gallium nitride, Ca–Sc complex (CaGa–ScGa), charge 0, spin 1/2, about C1 symmetry, nucleus: Ga with 4 N at 1.92 to 1.99 Å, 1.99 Å from the atom with the most spin by PBEsol on HSE06 geometries (remark: the isotropic part lacks core polarization) → ⁶⁹Ga isotropic hyperfine coupling -53.0 MHz, b(⁶⁹Ga) (axial hf term, A∥ = a + 2b) -2.04 MHz